clean NiSi(010) slab (Miller indices referred to the Pnma cell with b shortest), F atom (bonded to Si of the surface; one of 2 alike) of reacted SF4 (split into F2S (on Ni) and 2 × F (on Si)), at a coverage of 0.89/nm²; r2SCAN+rVV10 (remark: the thin slab distorts; the surface is metastable, as it has a lower form; other products may be lower); F–Si(surf) bond length: 1.60 Å; perpendicular height above the outermost heavy atom of the adsorbate-free substrate: 1.5 Å
CH3-terminated Si(111) (one CH3 per surface Si atom), F atom (bonded to Si of the surface) of reacted F2 (split into CH3F (with CH3 from the slab, with no bond to the surface) and F (on Si)), at a coverage of 0.87/nm²; r2SCAN+rVV10 (remark: other products may be lower); F–Si(surf) bond length: 1.64 Å; perpendicular height above the outermost heavy atom of the adsorbate-free substrate: -0.4 Å